DFT results

a-Ga-Zn-O (cation ratio Ga:Zn = 2:1), O atom (bonded to 2 Ga and 1 Zn at 1.81 to 2.04 Å), defect-free, melt-quenched sample 1; HSE06 on r2SCAN geometries (remark: such values missed their lab check; a learned potential made the glass; the sign means little, as η is near 1); electric quadrupole coupling constant C_Q of the O-17 nucleus -5.53 MHz
clean Cu(111), ordered monolayer of the phosphonic acid C12H27O3P (R-PO(OH)2 → RPO3H* + ½ H2, R = dodecyl), 1-molecule cell, 3.64 molecules/nm²; BEEF-vdW on rev-vdW-DF2 geometries (remark: not checked against measurements); grafting energy per molecule from the vapour onto the ungrafted surface (favourable when negative) -1.49 eV; bare-substrate work function 4.99 eV
amorphous Si2N2O with surface coverages of 1.7 nm⁻² for NH2, 3.4 nm⁻² for OH and 3.4 nm⁻² for NH, reaction O-H* + HfCp(NMe2)3 → O-Hf(C5H5)(NMe2)2* + HNMe2 (HfCp(NMe2)3 = (cyclopentadienyl)tris(dimethylamido)hafnium), surface cell area 1.18 nm²; ωB97M-V//r2SCAN+rVV10 (remark: not checked against measurements; its edge-sharing tetrahedra may be unusually reactive; one patch of a glass that a learned potential made; the slab has a lower form); reaction energy to the adsorbed products, relative to the separated reactants -2.10 eV; reaction energy including product desorption, relative to the separated reactants -1.64 eV; energy cost of desorbing the volatile by-product 0.46 eV
Si(111) with one H bonded to every outermost Si atom, etch step (*Si)2SiF2 + HF(g) + NH3(g) → (*Si)SiF3 + *SiH + NH3(g) (HF breaking the Si-Si back bond, with NH3 as the proton's relay; once the site has reacted with 1 HF), 1.15 nm² supercell; transition-state theory on r2SCAN+rVV10 (remark: this method missed its lab check on barriers); log10 of the kinetic constant in s⁻¹ for going from an intermediate over the transition state at 25 °C 2.1; log10 of the kinetic constant in s⁻¹ for going from an intermediate over the transition state at 250 °C 6.9; log10 of the kinetic constant in s⁻¹ for going from an intermediate over the transition state at 600 °C 9.6
bare Mo(110), W atom (in F3W; bonded to 3 F, and to 2 Mo of the surface) of the adsorbed product of the step WF4* → WF3* + F* (earlier: WF6 dissociates at its bond to F, then the fragment gives F to the face), coverage 0.89 per nm²; RPBE ΔSCF on r2SCAN+rVV10 geometries (remark: its lab check passed, but had no case like this; its calibration, in a metal, may not carry over; the product may have lower forms; less sure for a transition metal in a compound); binding energy of the W 4f7/2 photoemission line (zero at the Fermi level, calibrated using one measured line) 31.93 eV
monoclinic zirconium dioxide, substitutional cadmium on the zirconium site, charge -2, atom: O with 2 Zr at 1.97 to 2.07 Å and 1 Cd at 2.20 Å, 2.2 Å from the defect; r2SCAN; ground-state q_Bader(O) -1.26 e; Bader charge difference Δq of O (defective minus pristine crystal) 0.04 e
gas-phase reaction Te(SiMe3)2 + H2O → Te(SiMe3)(OH) + SiHMe3; transition-state theory on ωB97M-V//PBE0-D3(BJ) (remark: not checked against measurements; the barrier from the reactants' complex may be much higher); decadic logarithm of the rate per molecule (s⁻¹) at T = 200 °C with 100 Pa of the co-reactant -31.4; decadic logarithm of the rate per molecule (s⁻¹) at T = 300 °C with 100 Pa of the co-reactant -25.4; decadic logarithm of the rate per molecule (s⁻¹) at T = 400 °C with 100 Pa of the co-reactant -21.2
gaseous IrCp(py), name: (cyclopentadienyl)(pyridine)iridium; binary-encounter-Bethe (BEB) theory on Hartree-Fock orbitals with an ωB97M-V threshold (remark: not checked against measurements; Hartree-Fock's electronic state may differ from DFT's); k_ion (Maxwellian electrons, kBT = 2 eV) 1.2e-15 m³/s; k_ion (Maxwellian electrons, kBT = 3 eV) 7.8e-15 m³/s; k_ion (Maxwellian electrons, kBT = 5 eV) 4.3e-14 m³/s; k_ion (Maxwellian electrons, kBT = 10 eV) 2e-13 m³/s
adsorbed BH on the (211) surface of rhodium, supercell area of 1.07 nm²; optB88-vdW//rev-vdW-DF2 (remark: lies above a mixture of thinner and denser layers in rev-vdW-DF2); mean formation energy per adsorbate at 15.0 per nm², against BH3(g) and H2(g) -1.72 eV
F-43m InAs containing 5.6×10²⁰ cm⁻³ of Mg_In defects (3.12% of In sites), without spin-orbit coupling, r2SCAN+rVV10 cell size and shape kept as before doping, periodically spaced neutral dopants; r2SCAN (remark: not checked against measurements); Fermi energy below the valence band edge for jellium doping of the pure host to the same hole density 0.181 eV
a-Si3N4 with 4.3 NH2/nm² and 4.3 NH/nm², RuO4 adsorbed on a full inhibitor layer of CF3COOH (bound by CF3COOH + NH2* → C2O2F3* + NH3; 3.4 per nm²), less one molecule per cell,, surface cell area 1.16 nm²; transition-state theory on HSE06-D3(BJ)//r2SCAN+rVV10 (remark: not checked against measurements; one patch of a glass that a learned potential made; the slab has a lower form; with estimated vibrations); activation energy of non-dissociative desorption at 250 °C (Arrhenius) 0.48 eV; log10 k_des (k_des in s⁻¹) for desorption of the intact molecule at 150 °C 9.6; log10 k_des (k_des in s⁻¹) for desorption of the intact molecule at 250 °C 10.8; log10 k_des (k_des in s⁻¹) for desorption of the intact molecule at 350 °C 11.5
amorphous form of In2O3, O atom (bonded to 4 In; 2.91 Å from the defect) at interstitial H (charge +1; as a hydroxyl; nearest metals In at 2.5 Å, In at 2.6 Å, In at 2.7 Å, In at 2.8 Å and In at 3.0 Å); r2SCAN (remark: not checked against measurements; a learned potential made the glass; without the cell's charged background, about 0.2 eV higher per unit of positive charge; with the core hole its sign may differ); initial-state chemical shift of the O 1s binding energy from its mean in the defect-free film 0.54 eV; initial-state oxygen 1s core-electron binding energy minus that of the same atom without the defect 0.02 eV